{"formula": "Cu-Zn-Ga compound Cu₆ZnGa", "sg": "P6̄m2, hexagonal", "case": "neutral H interstitial (Hᵢ), supercell size: 24 atoms", "xc": "AM05", "electronic density of states near the Fermi level (within about 0.4 eV) [states/eV per atom]": 0.284}
{"formula": "yttrium copper sulfide YCuS₂", "sg": "P3m1, trigonal", "case": "(112̄0)-oriented surface, 3.9 Å slab", "xc": "PBEsol", "calculated lowest direct bandgap [eV]": 2.033}